Calculated properties

According to r2SCAN+D4, tungsten oxide (WO$_3$) (P6$_3$) has a calculated density of 8.09 g/cc and an energy above the convex hull of competing phases of 57 meV per atom. Experiment gives WO3 (P21/c) a density of 7.16 g/cm³.

According to r2SCAN+rVV10, silver tantalum sulfide (AgTaS$_2$) (P6$_3$mc) has a calculated density of 8.21 g/cc, an energy above the convex hull of competing phases of 42 meV per atom, a cohesive energy of the solid of 5.29 eV atom⁻¹ and a DOS at E$_F$ of 0.07 per eV per atom.

At the r2SCAN+U+rVV10 level, yttrium nickel manganese oxide (YNiMnO$_4$) (P2$_1$) shows a calculated density of 5.94 g/cc and an energy above the convex hull of competing phases of 55 meV per atom.

According to r²SCAN, orthorhombic Ag$_3$Sn has a calculated density of 9.76 g/cc, a cohesive energy of the solid of 2.95 eV atom⁻¹ and a DOS at E$_F$ of 0.261 per eV per atom. Experimentally, Ag3Sn (Pmmn) has a density of 9.93 g/cm³ (Cu3Ti type (oP8)).

According to r²SCAN, ThFe2B2 (I4/mmm) has a calculated density of 9.32 g/cc, an energy above the convex hull of competing phases of 52 meV per atom, a cohesive energy of the solid of 5.81 eV atom⁻¹ and a DOS at E$_F$ of 0.46 per eV per atom.

At the optB86b-vdW level, NaReO4 (I41/amd) shows a calculated density of 4.87 g/cc. In experiments on NaReO4 (I41/a), the density is 5.24 g/cm³.

At the r²SCAN level, chromium titanium oxide (CrTiO$_4$) (I4$_1$md) shows a calculated density of 4.58 g/cc, an energy above the convex hull of competing phases of 56 meV per atom, a cohesive energy of the solid of 5.96 eV atom⁻¹ and a DOS at E$_F$ of 0.12 per eV per atom.

At the r2SCAN+U level, lanthanum actinium iron oxide (LaAc$_3$Fe$_4$O$_{12}$) (Pmc2$_1$) shows a calculated density of 8.15 g/cc and an energy above the convex hull of competing phases of 2 meV per atom.

According to r2SCAN+rVV10, Rb2PdI5Br (I4mm) has a calculated density of 4.94 g/cc, an energy above the convex hull of competing phases of 11 meV per atom and a cohesive energy of the solid of 2.57 eV atom⁻¹.

According to r²SCAN, SrHgBi intermetallic (P6$_3$mc) has a calculated density of 8.26 g/cc, a cohesive energy of the solid of 2.15 eV atom⁻¹ and a DOS at E$_F$ of 0.34 per eV per atom.

According to PBE, EuCr2SiB5 (Imm2) has a calculated density of 6.04 g/cc, an energy above the convex hull of competing phases of 163 meV per atom, a cohesive energy of the solid of 5.46 eV atom⁻¹ and a DOS at E$_F$ of 0.40 per eV per atom.

According to r2SCAN+U, vanadium oxide (VO$_2$) (P2$_1$/c) has a calculated density of 4.16 g/cc and an energy above the convex hull of competing phases of 8 meV per atom. Measurements on it find a density of 4.65 g/cm³.

At the r²SCAN level, iron cobalt phosphide (FeCoP) (P4$_2$/mmc) shows a calculated density of 6.87 g/cc, an energy above the convex hull of competing phases of 147 meV per atom, a cohesive energy of the solid of 4.54 eV atom⁻¹ and a DOS at E$_F$ of 0.64 per eV per atom.

According to r²SCAN, tungsten rhenium boride (WReB$_2$) (Amm2) has a calculated density of 16.00 g/cc, a cohesive energy of the solid of 7.19 eV atom⁻¹ and a DOS at E$_F$ of 0.39 per eV per atom.

At the r2SCAN+rVV10 level, manganese bromide (MnBr$_2$) (C2/m) shows a calculated density of 4.58 g/cc, an energy above the convex hull of competing phases of 22 meV per atom and a cohesive energy of the solid of 3.34 eV atom⁻¹. When MnBr2 (CdI2 type, P-3m1) is measured, the cohesive energy is 209.4 kcal/mol. When MnBr2 (P-3m1) is measured, the density is 4.385 g/cm³ (298 K, specific gravity 25/4 C).

According to r2SCAN+rVV10, Hf$_5$Sn$_2$Te$_2$Se$_{10}$ (Pm) (spin-unpolarized) has a calculated density of 6.90 g/cc and a cohesive energy of the solid of 5.03 eV atom⁻¹.

At the r²SCAN level, MnNiIn (P63/mmc) shows a calculated density of 8.24 g/cc, an energy above the convex hull of competing phases of 64 meV per atom, a cohesive energy of the solid of 3.57 eV atom⁻¹ and a DOS at E$_F$ of 0.39 per eV per atom.

At the r²SCAN level, Heusler Co$_2$MnSi (Fm-3m) shows a calculated density of 7.66 g/cc, an energy above the convex hull of competing phases of -122 meV per atom, a cohesive energy of the solid of 4.83 eV atom⁻¹ and a DOS at E$_F$ of 0.28 per eV per atom.

At the r²SCAN level, copper beryllium antimonide (CuBeSb) (F-43m) shows a calculated density of 6.74 g/cc, an energy above the convex hull of competing phases of 230 meV per atom, a cohesive energy of the solid of 3.26 eV atom⁻¹ and a DOS at E$_F$ of 0.32 per eV per atom.

According to r2SCAN+U, magnesium molybdenum oxide (MgMoO$_3$) (Cc) has a calculated density of 5.11 g/cc.

According to r²SCAN, CuSbF$_5$ (P2$_1$) has a calculated density of 4.22 g/cc, an energy above the convex hull of competing phases of 26 meV per atom and a cohesive energy of the solid of 3.73 eV atom⁻¹.

At the PBE level, Tm$_3$Pt$_5$Al intermetallic (P-62m) shows a calculated density of 14.77 g/cc, an energy above the convex hull of competing phases of 14 meV per atom and a DOS at E$_F$ of 0.53 per eV per atom.

According to r²SCAN, Li3Ti2B6 (P-6m2) has a calculated density of 2.55 g/cc, a cohesive energy of the solid of 5.34 eV atom⁻¹ and a DOS at E$_F$ of 0.16 per eV per atom.

According to r²SCAN, strontium calcium nitride (Sr$_2$Ca$_5$N$_{10}$) (C2/m) has a calculated density of 3.39 g/cc, an energy above the convex hull of competing phases of 53 meV per atom, a cohesive energy of the solid of 4.32 eV atom⁻¹ and a DOS at E$_F$ of 0.30 per eV per atom.